{"formula": "delta-tungsten mononitride", "case": "(11-20) slab, 8.5 Å film", "xc": "DFT-r2SCAN", "calculated band gap [eV]": 0.00}
{"formula": "hexagonal AgAl3", "sg": "P-6m2", "case": "(11-20) slab, 13.0 Å film", "xc": "DFT-r2SCAN", "work function [eV]": 4.28}